[r2SCAN+rVV10] otherwise H-covered diamond(110), reaction C2H4(g) → C2H4* (addition to dangling bonds; one C atom bonds to the bare site) at a bare C atom, a neighbouring C bears H, 1.07 nm² cell (remark: not checked against measurements): adsorption energy prior to reaction, negative for binding = -0.22 eV, reaction energy ΔE, separated reactants → product = -0.06 eV
[rev-vdW-DF2] splitting of surface-bound CH3CH2OH into surface-bound CH3CH2O and one hydrogen adatom on iridium (111) precovered with methylcyclopentadienyl at an areal density of 1.9 nm⁻², surface cell area 1.61 nm² (remark: this method missed its lab check on clean surfaces' barriers; it binds differently on the clean surface; the clean surface's cell may differ in width): difference in gas-referenced transition-state energy between the covered and clean surfaces (covered − clean) = 0.08 eV